Calculated properties

harmonic transition-state theory on RPBE//rev-vdW-DF2 predicts that the reaction SiBrI3* → SiBrI2* + I* on Si-terminated TiSi(210) (axes b < c < a) (remark: it probably has a faster way to split; further bonds break past the saddle) has a log10 of the site-normalized backward rate constant in s⁻¹ at unit coverages, 300 °C of 5.0 and a log10 of the reaction probability per gas-surface collision at 300 °C of -0.1.